DFT results

Within PBEsol, the (10-11) face of YZr3 (P6_3/mmc, #194) (7.7 Å film) is found to have a calculated Eg of 0.00 eV.
Within r2SCAN, the (10-10) face of La2PdAl6 (P-3m1, #164) (10.5 Å film) is found to have a calculated Eg of 0.00 eV.
Au3Ag (P6_3/mmc, #194) was studied in r2SCAN, where its calculated Eg equals 0.00 eV.
The (100) face of InAl2As3 (Cmc2_1, #36) (12.3 Å film) was studied in HSE06, where its calculated Eg equals 2.11 eV.
Within HSE06, the (101) surface of MgZr (P4/nmm) (8.7 Å film) is found to have a calculated Eg of 0.00 eV.
The (100) face of K2TlPO4 (Imm2, #44) (5.7 Å film) was studied in HSE06, where its calculated Eg equals 3.58 eV.
The (101) surface of Fe4Pt5Ni4 (I4/m) (3.4 Å film) was studied in PBEsol, where its calculated Eg equals 0.00 eV.
Pb3Se2Te (C2/m, #12) was studied in PBEsol, where its calculated Eg equals 0.18 eV.
Within HSEsol, a nanosheet of CuAsF5 (C2/c, #15) (2 layers) (remark: not the ground state) is found to have a calculated Eg of 3.53 eV.
Within PBEsol, the (001) face of CsAuTe (Pmma, #51) (14.5 Å film) is found to have a calculated Eg of 1.13 eV.
The (010) face of Rb2H2Te (C2/c, #15) (5.9 Å film) was studied in HSE06, where its calculated Eg equals 2.75 eV.
Within HSE06, the (001) face of Pb2CdS3 (Immm, #71) (12.1 Å film) is found to have a calculated Eg of 1.86 eV.